Calculated properties

ScCr6Ge6 (space group P6/mmm), (10-11) surface, 11.5 Å film / BEEF-vdW (remark: doubtful: the cells may be in different spin or electronic states, so their differences needn't come from the stated change) / work function 4.72 eV
Ta2RuAl3 (space group P63/mmc), (10-10) slab, 4.4 Å film / optB88-vdW / work function 3.79 eV
Ti4AuZn (space group P4/mmm), (110) slab, 6.4 Å film / r²SCAN / work function 4.23 eV
Ti2MoGe2Si4, film with its surfaces parallel to the (001) planes, about 13 Å thick (on the ordered crystal's own axes), with Sn for the outermost Si / r²SCAN (remark: doubtful) / work function 3.62 eV
NiTeS (space group P3m1), nanosheet, 2 layers / r2SCAN+D3(BJ) (remark: doubtful) / work function 4.44 eV
BaAg2Al2 (space group I4/mmm), (100) slab, 8.9 Å film / r²SCAN / work function 3.18 eV
Ni5GeAs2, film with its surfaces parallel to the (001) planes, about 11 Å thick (on the ordered crystal's own axes), with P for the outermost As / r²SCAN / work function 5.32 eV
Ni2CuAl4 (space group R3m), (11-20) slab, 6.9 Å film / r2SCAN+rVV10 / work function 4.35 eV
CuNi3Sn2Sb (space group Cm), (010) slab, 6.0 Å film / r²SCAN / work function 4.56 eV
WRh8 (space group I4/mmm), (100) slab, 8.1 Å film / r²SCAN / work function 4.35 eV
Mn2Bi3, film with its surfaces parallel to the (0001) planes, about 9 Å thick, with Cr for the outermost Mn / r²SCAN / work function 3.68 eV
BaSrPdGa (space group R3m), (11-20) surface, 4.4 Å film / rev-vdW-DF2 / work function 2.86 eV